DFT results

Within r²SCAN+rVV10, antipolar orthorhombic (Pbca) ZrO2 with Sc on 6.25% of the cation sites and compensating vacancies on 1.56% of the O sites (clamped to the polar phase's (001) plane at -2% biaxial strain, in its own lowest orientation, one quasi-random Zr30Sc2O63 cell) is found to have a Q_Bader(Sc), mean of 2.11 e, a Q_Bader(Zr), mean of 2.69 e and a Q_Bader(O), mean of -1.35 e.
Within r²SCAN+rVV10, HfO2 with the monoclinic P21/c structure, Sc acceptors on 6.25% of the cation sublattice, O-site vacancies (1.56%) providing charge compensation (film constrained in plane to the (001) net of the polar phase, biaxially strained by +2%, own lowest-energy orientation, alloy modeled by one Hf30Sc2O63 SQS) is found to have a Q_Bader(Sc), mean of 2.11 e, a Q_Bader(Hf), mean of 2.72 e and a Q_Bader(O), mean of -1.36 e.
Within r²SCAN+rVV10, tetragonal (P42/nmc) HfO2 with Sc on 3.12% of the cation sites and Nb on 3.12% of the cation sites (stress-free, one quasi-random Hf30ScNbO64 cell) is found to have a Q_Bader(Sc), mean of 2.14 e, a Q_Bader(Hf), mean of 2.74 e, a Q_Bader(Nb), mean of 2.85 e and a Q_Bader(O), mean of -1.36 e.